DFT results

1. Ca3Cu2O4Br2 [I4/mmm], Cl substituting for Br, 10% Cl: HSE06+D3(BJ) density of states within about 0.4 eV of the Fermi energy 0.108 states/eV per atom
2. Y6SbP2S3 [C2/m], tellurium at the phosphorus position, 25% Te-doped: AM05 density of states within about 0.4 eV of the Fermi energy 0.351 states/eV per atom
3. Ti4InSnC2 [P-6m2], neutral missing titanium atom (site 1 of 2), 32-atom host supercell: GGA-PBEsol density of states within about 0.4 eV of the Fermi energy 0.405 states/eV per atom
4. CdAuSn [F-43m]: HSE density of states within about 0.4 eV of the Fermi energy 0.268 states/eV per atom
5. IrSn2 [Fm-3m], platinum at the iridium position, 1 out of 8: LDA density of states within about 0.4 eV of the Fermi energy 0.431 states/eV per atom
6. Co5Se8 [I-4m2], neutral hydrogen at an interstitial site, 26-atom host supercell: GGA-PBEsol density of states within about 0.4 eV of the Fermi energy 0.562 states/eV per atom
7. BaIr2O6 [P-31m], neutral O interstitial, 27-atom cell: TM density of states within about 0.4 eV of the Fermi energy 0.585 states/eV per atom
8. La4RhPtTe2 [P2/m], neutral rhodium antisite on the tellurium site (site 1 of 2), 32-atom host supercell: optPBE-vdW density of states within about 0.4 eV of the Fermi energy 0.637 states/eV per atom
9. Y6C2PS3 [C2/m]: HSE12 density of states within about 0.4 eV of the Fermi energy 0.141 states/eV per atom
10. NbWTe4 [P-3m1], tantalum at the tungsten position, 1 out of 6: r2SCAN+rVV10+SOC density of states within about 0.4 eV of the Fermi energy 0.534 states/eV per atom
11. Mo2Ga2C [P6_3/mmc], aluminum at the molybdenum position, 8.33% Al-doped: HSE density of states within about 0.4 eV of the Fermi energy 0.292 states/eV per atom
12. Ti2WCo9 [R3m], neutral titanium antisite on the cobalt site (site 1 of 3), 36-atom host supercell: r²SCAN density of states within about 0.4 eV of the Fermi energy 0.941 states/eV per atom
13. Hf6PtIn2 [P-62m]: HSE density of states within about 0.4 eV of the Fermi energy 0.645 states/eV per atom
14. Ti8Mn2Co5Rh [I4/mmm]: r²SCAN density of states within about 0.4 eV of the Fermi energy 0.583 states/eV per atom, spin polarization around the Fermi energy 49.75 %, largest on-site spin moment 1.381 μ_B
15. HfTi4NbN6 [P3m1], neutral N vacancy (site 5 of 6), 48-atom cell: r2SCAN+SOC density of states within about 0.4 eV of the Fermi energy 0.406 states/eV per atom
16. Pt6Cu5As [Immm]: HSE density of states within about 0.4 eV of the Fermi energy 0.295 states/eV per atom
17. In6AsSb5 [P-1], silicon at the antimony position (site 3 of 3), 1 out of 10: r2SCAN+SOC density of states within about 0.4 eV of the Fermi energy 0.512 states/eV per atom
18. HfZr19Ga12O4 [Amm2]: GGA-PBEsol density of states within about 0.4 eV of the Fermi energy 0.618 states/eV per atom
19. Mn2FeCoN4 [I-4]: LDA density of states within about 0.4 eV of the Fermi energy 0.825 states/eV per atom
20. Pt3CuAl2 [P4/mmm], neutral missing copper atom, 24-atom host supercell: optB88-vdW density of states within about 0.4 eV of the Fermi energy 0.315 states/eV per atom
21. La2AgAl7 [P-4m2]: sX-LDA density of states within about 0.4 eV of the Fermi energy 0.324 states/eV per atom
22. CuInSn2 [P4/mmm]: OFR2 density of states within about 0.4 eV of the Fermi energy 0.426 states/eV per atom
23. La2CoZnBi [P4/mmm]: r²SCAN density of states within about 0.4 eV of the Fermi energy 0.373 states/eV per atom
24. MoCoRhCu [I-4m2]: LDA density of states within about 0.4 eV of the Fermi energy 0.772 states/eV per atom